Simulation summary

Calculations on HfIrSi$_5$ [P4/mmm] with r²SCAN+D3(BJ)+SOC yield a formation energy per atom of -0.03 eV per atom.
With HSE, we obtain for LaAgAuGa2 [P4/nmm] a formation energy per atom of -0.56 eV per atom.
Calculations on YCuO$_3$ [Pm-3m] with WC yield a formation energy per atom of -1.91 eV per atom.
Calculations on AgBiSiSe4 [C2] (C2 order) with vdW-DF2 (remark: doubtful: it includes the strain energy of another functional's geometry) yield a formation energy per atom of -0.16 eV per atom.